We ran r²SCAN on Ti3Pt on ZnSe(110) and found that its areal energy density of the interface is 0.09 J/m².
We ran r²SCAN on amorphous HfO2 on InGaSb2 (remark: a learned potential made the glass; this method failed its lab check) and found that its density of the insulating layer is 8.912 g/cm3 and its electronic contribution to the insulator's dielectric constant is 4.128.